Simulation summary

BaCuF4 (Cmc21), -3% uniaxial strain along [001], other dimensions held / LDA (remark: doubtful) / density of states within about 0.4 eV of the Fermi level 0.296 states/eV per atom / energy relative to the unstrained cell 5.319 meV/atom / uniaxial stress, positive in tension -4.654 GPa
HfTa$_3$C$_4$ (C2/m) / revPBE (remark: doubtful: it includes the strain energy of another functional's geometry) / energy of formation -0.8 eV per atom
MgSn$_5$O$_6$ (Cm) / MACE-MPA-0+D3(BJ) (machine-learned potential) / volume 18 Å³ per atom
Fe6AlPN2 (I-42m) / PET-OMat-S (machine-learned potential) / elastic constant C44 60.72 GPa
Cd$_2$AsI (R3m) / HSE06+D3(BJ) / calculated band gap 0.5 eV
WReS$_3$Se (P3m1) / PBE+D3(BJ) / lattice constant a 3.217 Å / lattice constant c 12.05 Å / density 8.384 g/cm³ / mean distance to the nearest neighbour 2.422 Å
TaMoC$_2$ (P4/mmm), at the lattice parameters of ZrTaC$_2$ / r2SCAN / bulk modulus 209 GPa
ordered WSe$_{0.25}$S$_{1.75}$ (R3m), (0001) biaxial strain, ε$_∥$ = +1%, ε$_⊥$ = 0 / HSE06@PBE / calculated smallest direct gap 2.135 eV